Calculated properties

formula, symmetry, theory, magnetic moment per atom [μB per atom]
orthorhombic Al2 Sc1 Y2, Immm, r2SCAN meta-GGA, 0.2